Task: estimate the DFT (r2SCAN) result for KInP$_{2}$S$_{7}$ [C2] (at 0.5 GPa).
Answer: longest K bond length in the first coordination shell 3.540 Å and volume change -2.897 %

Q: What does DFT (PBEsol) give for KLaHf$_{2}$O$_{6}$ [Amm2] (at 7.5 GPa)?
A: The longest K bond length in the first coordination shell is 3.052 Å and the volume change is -4.153 %.

Task: estimate the DFT (r2SCAN) result for KC$_{2}$N$_{2}$I [C2/m] (-1% uniaxial strain along [010]).
Answer: longest K bond length in the first coordination shell 2.903 Å

Q: What does hybrid DFT (HSE06) give for Fr$_{3}$KBr$_{4}$ [Cmmm]?
A: The longest K bond length in the first coordination shell is 3.525 Å.

Task: estimate the hybrid DFT (HSE06) result for CsKI2O6 [Pm] (+0.75% biaxial strain in the (001) plane).
Answer: longest K bond length in the first coordination shell 3.721 Å and lattice strain Δd/d$_{0}$ of the (001) planes -0.397 %

Task: estimate the DFT (r2SCAN) result for K2Li4SbAs [Pmm2] (+1.5% biaxial strain in the (001) plane).
Answer: longest K bond length in the first coordination shell 3.807 Å and lattice strain Δd/d$_{0}$ of the (001) planes -1.293 %

Q: What does hybrid DFT (HSE06) give for K$_{4}$AuCuAsP [Cm] (at 3 GPa)?
A: The longest K bond length in the first coordination shell is 4.021 Å and the volume change is -9.707 %.

Q: What does hybrid DFT (HSE06) give for KCO$_{2}$H [Cmcm] (+2% biaxial strain in the (100) plane)?
A: The longest K bond length in the first coordination shell is 3.609 Å and the lattice strain Δd/d$_{0}$ of the (100) planes is -1.087 %.

Task: estimate the hybrid DFT (HSE06) result for Rb$_{2}$K$_{2}$AuBr$_{2}$Cl [P2/m] (+3.6% biaxial strain in the (001) plane).
Answer: longest K bond length in the first coordination shell 3.491 Å and lattice strain Δd/d$_{0}$ of the (001) planes -3.752 %

Task: estimate the hybrid DFT (HSE06) result for K$_{2}$CdGe [Cmcm].
Answer: longest K bond length in the first coordination shell 4.420 Å

Q: What does hybrid DFT (HSE06) give for K$_{2}$PdHg$_{2}$Cl$_{8}$ [C2/m] (-1.5% biaxial strain in the (100) plane)?
A: The longest K bond length in the first coordination shell is 3.979 Å and the lattice strain Δd/d$_{0}$ of the (100) planes is 0.447 %.